NiCp2 adsorbed on bare RuAl(110), 1.00 intact molecules per nm²
functional: vdW-DF2
remark: the same calculation in r2SCAN+rVV10 missed its lab check; partly dissociated, with a bond stretched by over 18%
adsorption energy (negative if bound): -1.88 eV

Co(acac)3 adsorbed on Co/Si-terminated CoSi(100) precovered with 1.9 N(CH3)2 per nm², 1.56 nm² cell, acac: acetylacetonate
functional: RPBE//rev-vdW-DF2
remark: the same calculation in rev-vdW-DF2 missed its lab check on clean surfaces
adsorption energy (negative if bound): 2.84 eV
change in adsorption energy from the clean surface (positive if weaker): 2.05 eV

Sn(NMe2)4 adsorbed on bare wurtzite ZnO(10-10), 0.75 intact molecules per nm²
functional: RPBE-D3//r2SCAN+rVV10
remark: not checked against measurements
adsorption energy (negative if bound): -3.50 eV

EtOH adsorbed on Si(111), with one OH on each top Si atom, coverage 0.87 per nm², intact
functional: ωB97M-V//r2SCAN+rVV10
remark: not checked against measurements; an idealized termination
adsorption energy (negative if bound): -0.79 eV